Simulation summary

amorphous Si3N4 with 4.3 NH2 and 4.3 NH per nm², reaction N-[C4H8O]* + Ru(EtCp)2 → N-Ru(EtCp)* + [C4H8O]EtCp* (Ru(EtCp)2 = bis(ethylcyclopentadienyl)ruthenium) at a full inhibitor layer of butanal (bound by butanal → C4H8O*; 0.9 per nm²), 1.16 nm² cell, gas at 10 Pa
functional: transition-state theory on rev-vdW-DF2//r2SCAN+rVV10
remark: not checked against measurements; a structure isn't fully relaxed; from a constrained structure, not a true saddle; its edge-sharing tetrahedra may be unusually reactive; one patch of a glass that a learned potential made; the slab has a lower form; with estimated vibrations
log10 of the rate constant of the reaction from the adsorbed state in s⁻¹ (250 °C): -40.8